{"formula": "(101)-oriented α-cristobalite SiO2 with surface concentrations of 2.4 × 10¹⁴ OSi(CH3)3/cm² and 2.4 × 10¹⁴ OH/cm²", "case": "O atom (in a molecule with no bond to the surface; bonded to C; accepting an H bond from O) of intact adsorbed EtCOOH, surface coverage 0.61 nm⁻²", "xc": "HSE06 ΔSCF on r²SCAN+rVV10 geometries", "remark": "its lab check passed, but had no case like this; one of several forms of this termination; at best metastable, as a reacted form is lower", "O 1s BE (vs. E_vac of the adsorbate-free surface, one-point calibration to experiment) [eV]": 536.98, "XPS chemical shift of O 1s from the substrate component [eV]": -0.24}
{"formula": "hydroxylated α-Al2O3(0001) surface with 15.3 bridging OH groups per nm²", "case": "surface O atom (bonded to H and 2 Al, and to Al of the adsorbate; 0.1 Å above the adsorbate-free surface's top heavy atom) beside the adsorbed product of the step O-H* + O-AlBr2* → (O)2AlBr* + HBr (earlier: AlBr3 monomer binds at O-H and loses Br as HBr), surface coverage 0.73 nm⁻²", "xc": "HSE06 ΔSCF on r²SCAN+rVV10 geometries", "remark": "its lab check passed, but had no case like this; the product may have lower forms", "O 1s BE (vs. E_vac of the adsorbate-free surface, one-point calibration to experiment) [eV]": 536.98, "XPS chemical shift of O 1s from the substrate component [eV]": 2.83}
{"formula": "surface-hydroxylated m-HfO2(001) (7.6 OH_br/nm²)", "case": "surface O atom (bonded to H and 2 Hf, and to Sn of the adsorbate; 0.3 Å above the adsorbate-free surface's top heavy atom) beside reacted Sn(NMe2)4 (turned into C8H25N4Sn (with H from the slab, on Hf and O)), surface coverage 0.95 nm⁻²", "xc": "PBEsol ΔSCF on r²SCAN+rVV10 geometries", "remark": "its lab check passed, but had no case like this; other products may be lower", "O 1s BE (vs. E_vac of the adsorbate-free surface, one-point calibration to experiment) [eV]": 536.61, "XPS chemical shift of O 1s from the substrate component [eV]": 1.21}
{"formula": "Ir(111) surface with a 1/4 ML (2×2) oxygen overlayer in fcc hollow sites", "case": "O atom (bonded to C and Ti, and to Ir of the surface; one of 3 alike) of intact adsorbed Ti(OMe)4, surface coverage 0.98 nm⁻²", "xc": "PBEsol ΔSCF on r²SCAN+rVV10 geometries", "remark": "its lab check passed, but had no case like this; a bond of the surface opens", "EB(O 1s) (EF = 0, calibrated to one experimental line) [eV]": 530.99}
{"formula": "bare Si(100) slab with p(2×2) dimer buckling", "case": "O atom (bonded to Mo, and to Si of the surface; O-Mo 1.83 Å, O-surface Si 1.74 Å) of intact adsorbed MoO2Cl2, surface coverage 0.85 nm⁻²", "xc": "r²SCAN ΔSCF on r²SCAN+rVV10 geometries", "remark": "its lab check passed, but had no case like this; at best metastable, as a reacted form is lower; less sure, as electrons probably drifted into a level that the hole pulls down", "O 1s BE (vs. E_vac of the adsorbate-free surface, one-point calibration to experiment) [eV]": 536.26}
{"formula": "hydroxylated rutile SnO2(110), 4.7 OH_t and 4.7 OH_b per nm²", "case": "surface O atom (bonded to H and Sn, and to Ga of the adsorbate; level with the adsorbate-free surface's top heavy atom; one of 2 alike) beside the adsorbed product of the step O-H* + O-GaMe2* → (O)2GaMe* + CH4 (earlier: GaMe3 binds at O-H and loses Me as CH4), surface coverage 0.78 nm⁻²", "xc": "r²SCAN ΔSCF on r²SCAN+rVV10 geometries", "remark": "its lab check passed, but had no case like this; the product may have lower forms", "O 1s BE (vs. E_vac of the adsorbate-free surface, one-point calibration to experiment) [eV]": 537.38, "XPS chemical shift of O 1s from the substrate component [eV]": 1.38, "ΔBE_initial(O 1s) vs. substrate peak [eV]": 0.35, "O 1s final-state shift vs. the substrate line [eV]": 1.03}
{"formula": "hydroxylated monoclinic ZrO2(001), with 7.5 bridging OH per nm²", "case": "surface O atom (bonded to H and 2 Zr, and to Hf of the adsorbate; 0.2 Å above the adsorbate-free surface's top heavy atom) beside the adsorbed product of the step O-Hf(C5H5)(NMe2)2* + H2O → O-Hf(C5H5)(NMe2)(OH)* + HNMe2 (earlier: HfCp(NMe2)3 binds at O-H and loses NMe2 as HNMe2), coverage 0.93 per nm²", "xc": "HSE06 ΔSCF on r²SCAN+rVV10 geometries", "remark": "its lab check passed, but had no case like this; the product may have lower forms", "O 1s BE (vs. E_vac of the adsorbate-free surface, one-point calibration to experiment) [eV]": 537.30, "XPS chemical shift of O 1s from the substrate component [eV]": 2.25}
{"formula": "bare Cu(100) slab", "case": "O atom (bonded to 2 H, and to Cu of the surface) of intact adsorbed H2O, surface coverage 0.99 nm⁻²", "xc": "PBEsol ΔSCF on r²SCAN+rVV10 geometries", "EB(O 1s) (EF = 0, calibrated to one experimental line) [eV]": 533.24}
{"formula": "(001)-oriented anatase TiO2 after surface hydroxylation (4.7 × 10¹⁴ terminal OH groups/cm²)", "case": "surface O atom (bonded to H and 2 Ti; 1.0 Å below the adsorbate-free surface's top heavy atom) beside the adsorbed product of the step O-TiBr3* + H2O → O-TiBr2(OH)* + HBr (earlier: TiBr4 binds at O-H and loses Br as HBr), surface coverage 0.78 nm⁻²", "xc": "r²SCAN ΔSCF on r²SCAN+rVV10 geometries", "remark": "its lab check passed, but had no case like this; the real surface's full reconstruction is left out; the product may have lower forms", "O 1s BE (vs. E_vac of the adsorbate-free surface, one-point calibration to experiment) [eV]": 537.05, "XPS chemical shift of O 1s from the substrate component [eV]": 1.39, "ΔBE_initial(O 1s) vs. substrate peak [eV]": 0.23, "O 1s final-state shift vs. the substrate line [eV]": 1.16}
{"formula": "clean hexagonal La2O3(0001)", "case": "surface O atom (bonded to 3 La, and to Si of the adsorbate; 0.5 Å above the adsorbate-free surface's top heavy atom) beside reacted Si2H6 (split into SiH3 (on O) and SiH3 (on La)), surface coverage 0.83 nm⁻²", "xc": "PBEsol ΔSCF on r²SCAN+rVV10 geometries", "remark": "its lab check passed, but had no case like this; other products may be lower; a little less sure, as it converged slowly", "O 1s BE (vs. E_vac of the adsorbate-free surface, one-point calibration to experiment) [eV]": 535.52}
{"formula": "(2×1)-reconstructed Si0.5Ge0.5(100) with each dimer atom capped by a single Cl", "case": "O atom (bonded to 2 Si of the surface; O-surface Si 1.62 to 1.64 Å) of reacted O3 (split into 2 × O (on Si) and O (on Ge and Si)), surface coverage 0.82 nm⁻²", "xc": "PBEsol ΔSCF on r²SCAN+rVV10 geometries", "remark": "one random arrangement of the alloy; other products may be lower", "O 1s BE (vs. E_vac of the adsorbate-free surface, one-point calibration to experiment) [eV]": 537.18}
{"formula": "TiN(111) with NH adsorbed at 100% of the lattice positions that the next N atoms would occupy", "case": "O atom (in C4H10AlO; bonded to C and Al; accepting an H bond from N) of the adsorbed product of the step N-H* + AlMe2(OiPr) → N-AlMe(OiPr)* + CH4, surface coverage 1.08 nm⁻²", "xc": "RPBE ΔSCF on r²SCAN+rVV10 geometries", "remark": "its lab check passed, but had no case like this; an idealized termination; the product may have lower forms; the hole is probably overscreened in this small cell", "EB(O 1s) (EF = 0, calibrated to one experimental line) [eV]": 531.49}